DFT results

Q: What does optB86b-vdW on r²SCAN geometries give for beryllium interstitial migration in tetragonal Ta [P42/mnm] (remark: not checked against measurements; activation energies built on it missed their lab check)?
A: The migration energy for three-dimensional diffusion is 0.89 eV.

Q: What does r²SCAN give for an O atom (bonded to 4 In; to 3 In without the defect; 2.77 Å from the defect) at an O vacancy with one H 2.3 Å away (charge -1; as H on metal; the missing O was bonded to 3 In; the metals nearest to the vacant site are In at 1.3 Å, In at 2.0 Å, In at 2.5 Å, In at 3.7 Å and In at 3.8 Å) in amorphous indium-gallium oxide (3:1 In:Ga) (remark: not checked against measurements; a learned potential made the glass; the structure isn't a minimum in HSE06; it may ionize in a larger cell; metals trap two of the electrons, and in HSE06 such forms are almost never as stable as charge +1; without the cell's charged background, about 0.2 eV higher per unit of positive charge; with the core hole its sign may differ)?
A: The O 1s binding energy shift in the initial-state approximation, relative to the O mean in the pristine film is 0.32 eV and the initial-state O 1s core-level shift (CLS) from the same atom's binding energy in the pristine structure is 0.36 eV.

Q: What does B3LYP-D4/C-PCM give for the third intermediate in the aqueous cleavage of the Ta-O bond of TaO(OH)2-OTaO(OH)2 (a cluster model of Ta2O5) by HO2⁻ (keeping its O-O bond) (3 further explicit waters, etchant at 1 mol/L, a path on which the metal first binds the new group; at this point: with the bond whole and a new group other than water on the metal)?
A: The Ta–O distance to the leaving group is 1.934 angstrom.

Task: estimate the HSE06 on r²SCAN geometries result for a Zn atom (with a share of the trapped electrons; neighbours O at 1.96, 2.06 and 2.16 Å; nearest metal Ga at 2.33 Å; 1.83 Å from the defect) at an O vacancy holding one H (charge -1; as H on metal; the missing O was bonded to 1 In, 1 Ga and 2 Zn; nearest metals Ga at 1.8 Å, Zn at 1.8 Å, In at 2.4 Å, Zn at 2.4 Å and Ga at 2.6 Å) in a-InGaZnO (In:Ga:Zn = 3:2:1) (remark: such values missed their lab check; a learned potential made the glass; it may ionize in a larger cell; metals trap two of the electrons, and in HSE06 such forms are almost never as stable as charge +1; the sign means little, as η is near 1).
Answer: ⁶⁷Zn quadrupole coupling C_Q (eQV_zz/h) -27.9 MHz and EFG tensor asymmetry 0.91

Q: What does r²SCAN+rVV10 give for a tetragonal P4mm PbZr0.5Ti0.5O3(001) ferroelectric capacitor with V(001) electrodes under short-circuit boundary conditions (17 cation planes thick, ending in PbO, ordered alloy, bcc V strained to fit the film, single domain) (remark: not checked against measurements; the electrode is strained by up to 5.3%; an interface reacted)?
A: The zero-field P_⊥ of the film-center structure is 83.0 μC/cm², the displacement field D in the middle of the film is 82.4 μC/cm² and the ε_zz at the film center (relative to bulk at the same in-plane lattice) is 0.0 %.

Task: estimate the transition-state theory with Eckart tunneling on r²SCAN-D4//ωB97X-D3(BJ) result for the gas-phase protolysis Ru(C2H5)Cp(CO)2 + HBr → RuCpBr(CO)2 + C2H6 (remark: the same calculation in ωB97M-V missed its lab check on rates).
Answer: common logarithm of the high-pressure limiting rate coefficient in cm³ molecule⁻¹ s⁻¹ at 100 °C -21.8, common logarithm of the high-pressure limiting rate coefficient in cm³ molecule⁻¹ s⁻¹ at 200 °C -20.1, common logarithm of the high-pressure limiting rate coefficient in cm³ molecule⁻¹ s⁻¹ at 300 °C -19.0 and common logarithm of the high-pressure limiting rate coefficient in cm³ molecule⁻¹ s⁻¹ at 400 °C -18.2

Q: What does ωB97M-V//r²SCAN+rVV10 give for the reaction Ga* + F* + HI(g) → GaI* + HF(g) at a top Ga atom (originally bonded to 3 N and 3 F) on GaN(0001), with three F for every four top Ga atoms (1.40 nm² cell) (remark: not checked against measurements; the polar slab has an unscreened field)?
A: The reaction energy of the ligand uptake step is -0.86 eV.

Q: What does HSE06 on r²SCAN geometries give for C-doped GaSb (F-43m, 6.25% of Sb sites substituted, 1.1×10²¹ cm⁻³) (periodically repeated neutral impurity, at the pure host's r2SCAN+rVV10 lattice constants, SOC not included) (remark: not checked against measurements)?
A: The number of mobile holes per impurity atom is 1 and the calculated E_g (undoped host) is 0.838 eV.

Q: What does harmonic transition-state theory on RPBE//rev-vdW-DF2 give for the surface step Al(CH3)2Cl(ads) → Al(CH3)Cl(ads) + CH3(ads) on Al/Ir-terminated IrAl(110) with a preadsorbed PF3 coverage of 2.9 nm⁻² (1.02 nm² of surface per periodic cell) (remark: the saddle has no imaginary mode on a rigid slab; may be too fast, as any rise to the separated fragments isn't counted)?
A: The log10 γ (reaction probability per gas-phase collision with the surface, no blocking by the layer, 300 °C) is -8.2.

Q: What does RPBE give for bulk diffusion of Ar in Rh (remark: the same calculation in r2SCAN missed its lab check)?
A: The Arrhenius activation energy for diffusion, including any point-defect formation term is 2.54 eV.

Task: estimate the r²SCAN ΔSCF on r²SCAN+rVV10 geometries result for a surface Hf atom (bonded to 3 O and 3 F, and to As of the adsorbate; 2.7 Å below the adsorbate-free surface's top heavy atom) beside intact adsorbed AsH3 on amorphous HfO2 with 6.7 F per nm² (coverage 0.84 per nm²) (remark: its lab check passed, but had no case like this; one small patch, and a learned potential made the glass; the surface is metastable, as it has a lower form; a bond of the surface opens; less sure for a transition metal in a compound).
Answer: Hf 4f7/2 BE shift from the substrate signal 0.61 eV, Hf 4f7/2 initial-state shift vs. the substrate line 0.52 eV and relaxation contribution to the Hf 4f7/2 chemical shift with respect to the substrate peak 0.09 eV

Task: estimate the HISS result for the tin–zinc complex (Sn_In–Zn_Ga) in monoclinic InGaZnO4 [P2/m] (cation-ordered model, 6-fold O-coordinated In site, mean neighbour distance 2.19 Å, spin moment 1 μB at charge +1 and 0 μB at charge 0) (remark: this method missed its lab check).
Answer: (+1/0) thermodynamic transition level above the valence band edge 0.89 eV and (+1/0) thermodynamic transition level below the conduction band edge 3.15 eV

Task: estimate the PBEsol ΔSCF on r²SCAN+rVV10 geometries result for a surface Mo atom (bonded to H and 10 Mo, and to C of the adsorbate; level with the adsorbate-free surface's top heavy atom) beside intact adsorbed CH2 on adsorbate-free Mo(110) (0.89 nm⁻² coverage).
Answer: Mo 3d5/2 binding energy (referenced to the Fermi level, calibrated to one measured line) 227.85 eV and Mo 3d5/2 BE shift from the substrate signal -0.04 eV

Q: What does r²SCAN+rVV10 give for an O atom (in OH; bonded to H, and to As of the surface; donating an H bond to O) of reacted H2O2 (split into OH (on As) and OH (on Ga)) on In0.5Ga0.5As(110) (clean surface) (0.69 nm⁻² coverage) (remark: the alloy is an ordered stand-in; other products may be lower)?
A: The internuclear distance of the oxygen-hydrogen bond is 1.01 angstrom, the interatomic distance of the O-As bond (adsorbate to substrate) is 1.77 angstrom, the H···O hydrogen-bond length (as donor) is 1.62 angstrom and the height along the surface normal, measured from the adsorbate-free slab's topmost heavy atom is 0.9 angstrom.

Task: estimate the rev-vdW-DF2 result for Al(CH3)2 adsorbed on (111)-oriented, Al/Sc-terminated Al3Sc after prior adsorption of 4.3 N(CH3)2 per nm² (1.16 nm² of surface per periodic cell) (remark: this method missed its lab check on clean surfaces).
Answer: formation energy relative to Al(s), CH4(g) and H2(g) 0.39 eV and adsorption energy penalty vs. the clean surface (positive = weaker binding) 0.10 eV

Task: estimate the r²SCAN+rVV10 result for the reaction C-C + HBr → C-Br + H-C of one molecule with one C-C bond in hydrogenated amorphous carbon (a-C:H) with 36% H (modelled as C96H54) (at one 1.58 Å bond picked for a low transition state, with the attacked C bonded to 1 H and 2 C, and the leaving C to 4 C at angles of 91°, 113° and 133° to the bond) (remark: the glass is a bond-switching model).
Answer: ZPE correction to the energy of the unreacted molecule next to the bond (relative to the free gas and bare glass) 0.04 eV

Q: What does HISS give for tin on the lanthanum site in A-type La2O3 (overall spin moment 1 μB when the defect charge is 0, 0 μB when it is -1) (remark: one charge is never the lowest (negative U); such barriers missed their lab check, and real ones can be far lower)?
A: The classical barrier for electron capture at charge state 0 (configuration-coordinate diagram) is 0.31 eV and the E_b (Marcus), electron capture, q = 0 is 0.25 eV.

Task: estimate the r²SCAN+rVV10 result for the reaction O-H* + (O)2ZrCl2* → (O)3ZrCl* + HCl (later ligand exchange; following O-H* + ZrCl4 → O-ZrCl3* + HCl and then O-H* + O-ZrCl3* → (O)2ZrCl2* + HCl; the grafted Zr is bonded to two O and one OH of the surface) on hydroxyl-covered α-Al2O3(0001) surface bearing 15.3 bridging OH groups nm⁻² (cell cross-section 1.37 nm² parallel to the surface) (remark: not checked against measurements; other bonds change too).
Answer: reaction energy to the separated products 1.59 eV

Q: What does HSE06 (partly with r²SCAN force constants) + T-matrix and Boltzmann transport give for As on Zn's site in ZnTe [F-43m] (charge +1, no free-carrier scattering) (remark: the same calculation in r2SCAN missed its lab check on dopants that give free carriers; the defect's scattering is probably a little low; from a small supercell, whose images affect the defect strongly)?
A: The critical defect concentration for a 10% drop in κ_L at 300 K is 3.4e+18 cm^-3 and the critical defect concentration for a 50% drop in κ_L at 300 K is 7.5e+19 cm^-3.

Task: estimate the r²SCAN-D4/SMD//B3LYP-D4 with no outer waters result for Br⁻ coordination to aqueous [Pt(H2O)4]²⁺ forming [PtBr(H2O)3]⁺ and releasing H2O (remark: the same calculation in ωB97M-V/SMD missed its lab check; the method's mean absolute error on like measurements is 10.1 log units).
Answer: base-10 logarithm of the binding constant K at 25 °C 17.1

Task: estimate the LAK on r²SCAN geometries result for an O atom (bonded to 3 Ga at 1.82 to 1.96 Å) (the higher in coupling of 2 such) in amorphous indium-gallium oxide (1:5 In:Ga) (sample 5, generated by quenching, no defect introduced) (remark: such values missed their lab check; a learned potential made the glass).
Answer: NQCC C_Q for ¹⁷O 5.64 MHz

Task: estimate the ωB97M-V//ωB97X-D3(BJ) result for the reactant complex of the gas-phase abstraction Pt(CH3)3Cp + NH2 → Pt(CH2)(CH3)2Cp + NH3 (S = 1/2) (remark: not checked against measurements).
Answer: ΔH_298 with respect to the isolated reactants -9.1 kJ/mol

Task: estimate the r²SCAN+rVV10 result for 2H-WSe2 (P63/mmc) with Sb on 6.25% of the Se sites (2.0×10²¹ cm⁻³) (bulk layered crystal, periodic array of neutral dopants, at the undoped r2SCAN+rVV10 lattice) (remark: not checked against measurements; rough, as the carriers share unlike valleys).
Answer: average relative change in lattice parameter for an unconstrained cell 0.466 %, (c − c₀)/c₀ expected on cell optimisation 0.858 %, basal-plane strain upon cell relaxation 0.269 %, lattice strain Δa/a_0 normalised by the number of dopant atoms per unit volume 2.31 Å³ and calculated E_g(strained) − E_g(unstrained) for the dopant-induced lattice strain alone 0.038 eV

Task: estimate the ωB97M-V/C-PCM//B3LYP-D4 with no outer waters result for the aqueous equilibrium [Pb(SO4)(H2O)3] + SO4²⁻ ⇌ [Pb(SO4)2(H2O)3]²⁻ (ligand, in any protonation state: sulfate) (remark: the same calculation in ωB97M-V/SMD missed its lab check).
Answer: base-10 logarithm of the binding constant K at 25 °C 12.1

Q: What does harmonic transition-state theory on r²SCAN+rVV10//rev-vdW-DF2 give for the reaction Cu(hfac)(cod)* → Cu(cyclo[CH2CH2CHCHCH2CHCHCH])(hfac)* + H* on Al-terminated θ-CuAl2(001) precovered with 1.6 hfac per nm² (1.83 nm² cell, cod: 1,5-cyclooctadiene, hfac: hexafluoroacetylacetonate) (remark: the same calculation in rev-vdW-DF2 missed its lab check on clean surfaces' barriers; the surface itself rearranges; the layer rearranges into a higher form than its reference, and a lower one may exist; an adsorbed state may be short-lived; it may split as it lands; the barrier may be far too high, as the path may not begin at the reactant's lowest pose; the barrier may be too low, as DFT didn't follow the whole path; may be too fast, as any rise to the separated fragments isn't counted)?
A: The log10(k_1/s⁻¹), forward step, T = 200 °C is -7.4, the log10(k_1/s⁻¹), forward step, T = 300 °C is -3.7 and the log10(k_1/s⁻¹), forward step, T = 400 °C is -1.1.

Q: What does PBEsol + non-self-consistent spin-orbit coupling on rescaled r²SCAN geometries give for cubic OsAl [Pm-3m]?
A: The DOS_bulk(E_F) is 0.630 states/(eV atom).

Task: estimate the HSE06 result for Rh on Nb's site in ferroelectric LiNbO3 [R3c] (remark: this charge state isn't settled).
Answer: shortest Rh–O separation, defect charge -1 1.92 angstrom, displacement of Rh from the lattice site in charge state -1 0.13 angstrom, shortest Rh–O separation, defect charge -2 2.02 angstrom, displacement of Rh from the lattice site in charge state -2 0.18 angstrom, shortest Rh–O separation, defect charge -3 2.04 angstrom and displacement of Rh from the lattice site in charge state -3 0.18 angstrom

Q: What does ωB97M-V//ωB97X-D3(BJ) give for the gas-phase dissociative electron attachment e⁻ + SnCl3(hfac) → SnCl2(hfac) + Cl⁻ (hfac: hexafluoroacetylacetonato) (remark: not checked against measurements)?
A: The thermodynamic threshold energy at 0 K is -0.17 eV.

Q: What does r²SCAN-D4//ωB97X-D3(BJ) give for the homogeneous gas reaction SiF4 + GeH2 → GeH2FSiF3 (bond insertion)?
A: The heat of reaction ΔH at 298 K is -77.7 kJ/mol.

Task: estimate the r²SCAN result for osmium on the titanium site in orthorhombic TiSi2 [Fddd] (element-rich limits at μ_i = μ_i(pure element) or where a vacancy formation energy reaches zero, other compounds neglected) (remark: not checked against measurements).
Answer: solution energy of Os under Ti-rich conditions, relative to bulk Os 0.75 eV and solution energy of Os under Si-rich conditions, relative to bulk Os -0.84 eV

Task: estimate the optB88-vdW on rev-vdW-DF2 geometries result for an ordered monolayer of the carboxylic acid C8H8O2 (R-COOH → RCOO* + H*, R = benzyl, H* on a surface anion) on bare AlN(10-10) (3.24 molecules per nm², 1 per cell) (remark: not checked against measurements).
Answer: grafting energy per molecule from the vapour onto the ungrafted surface (favourable when negative) -5.28 eV

Task: estimate the HSE06 result for scandium on the silicon site in 3C-SiC (3C polytype, charge 0, spin 1/2, about C3v symmetry, nucleus: Sc with 4 C at 2.10 to 2.17 Å, part of the defect, 2.17 Å from the atom with the most spin).
Answer: site spin magnetisation (Voronoi-cell integration) 0.109 electrons, s-orbital spin population in the atom's PAW sphere 0.004 electrons, N_p↑ − N_p↓ in the atom's PAW sphere 0.030 electrons and d-projected spin magnetization within the atom's PAW sphere 0.107 electrons